polar orthorhombic ZrO2 (space group Pca2_1) with 3.12% of the cations replaced by Ca and 6.25% by Ta, zero stress, single Zr29Ta2CaO64 SQS cell, homogeneous polarization switching with polar and spacer layers interchanged by r2SCAN+rVV10 (remark: not checked against measurements; the band's highest image may be no saddle; another path to the same state is lower) => switching barrier 99.0 meV per formula unit
wurtzite-structure GaN with 8.33% of its cation sites occupied by B, zero pressure, single Ga44B4N48 SQS realization, uniform (no nucleation or domain walls) switching through the layered hexagonal structure by LDA (remark: not checked against measurements) => switching barrier 445.3 meV per formula unit, energy of the reversed state relative to the start, with the dopants left in place 0.0 meV per formula unit
wurtzite Al0.75Sc0.25N with Y on 8.33% of the cation sites, (0001) film at +1% biaxial strain, one quasi-random Al32Sc12Y4N48 cell, lowest unconstrained path found for polarization reversal in 48 formula units by LDA (remark: not checked against measurements) => switching barrier 58.3 meV per formula unit
wurtzite-structure AlN with 4.17% of its cation sites occupied by B, ε = 0% (biaxial), (0001) film, Al46B2N48 SQS supercell, collective wurtzite-to-wurtzite inversion via the layered-hexagonal geometry by HSE06 on r2SCAN+rVV10 geometries (remark: not checked against measurements) => switching barrier 422.1 meV per formula unit
polar o-ZrO2 with 6.25% of the cations replaced by Al and 1.56% of the O sites left vacant as compensation, (001) film, in-plane biaxial strain 0%, a single quasi-random Zr30Al2O63 configuration, best (lowest) unconstrained path found for reversing P in 32 f.u. by HSE06 on r2SCAN+rVV10 geometries (remark: not checked against measurements) => switching barrier 18.6 meV per formula unit
polar o-Hf0.5Zr0.5O2 with 6.25% of the cations replaced by Dy and 1.56% of the O sites left vacant as compensation, 0 GPa, one Hf15Zr15Dy2O63 quasirandom supercell, spatially uniform +P to −P switching, tetragonal pathway by PBEsol (remark: not checked against measurements) => switching barrier 44.6 meV per formula unit, energy of the reversed state relative to the start, with the dopants left in place 16.2 meV per formula unit, spontaneous polarization (half the charge switched along c) 49.4 μC/cm²
ferroelectric orthorhombic (Pca2_1) Hf0.75Zr0.25O2 with 1.56% uncompensated oxygen vacancies (per O site), zero stress, single Hf24Zr8O63 SQS, lowest-energy unconstrained switching path found, 32 f.u. reversed by r2SCAN+rVV10 (remark: not checked against measurements; a path that begins at a vacancy wasn't tried) => switching barrier 57.7 meV per formula unit
wurtzite-structure Al0.83Sc0.17N with 16.7% of its cation sites occupied by In, zero stress, single Al32Sc8In8N48 SQS, lowest-energy unconstrained switching path found, 48 f.u. reversed by r2SCAN (remark: not checked against measurements) => switching barrier 80.6 meV per formula unit
polar o-HfO2 with 6.25% of the cations replaced by Ca and 3.12% of the O sites left vacant as compensation, zero stress, single Hf30Ca2O62 SQS cell, homogeneous polarization switching with polar and spacer layers interchanged by r2SCAN (remark: not checked against measurements) => switching barrier 66.8 meV per formula unit, energy of the reversed state relative to the start, with the dopants left in place 43.1 meV per formula unit, spontaneous polarization (half the charge switched along c) 44.9 μC/cm²
wurtzite GaN alloyed with Ca and Zr at 8.33% and 8.33% of the cation sites, respectively, zero stress, single Ga40Ca4Zr4N48 SQS, lowest-energy unconstrained switching path found, 48 f.u. reversed by r2SCAN+rVV10 (remark: not checked against measurements) => switching barrier 92.3 meV per formula unit
wurtzite GaN with B on 4.17% of the cation sites, (0001) film at -1% biaxial strain, one quasi-random Ga46B2N48 cell, lowest unconstrained path found for polarization reversal in 48 formula units by PBEsol (remark: not checked against measurements) => switching barrier 113.3 meV per formula unit
wurtzite AlN with Gd on 33.3% of the cation sites, (0001) film at -1% biaxial strain, one quasi-random Al32Gd16N48 cell, uniform polarization reversal through the layered hexagonal structure by r2SCAN+rVV10 (remark: not checked against measurements) => switching barrier 424.8 meV per formula unit, energy of the reversed state relative to the start, with the dopants left in place 3.5 meV per formula unit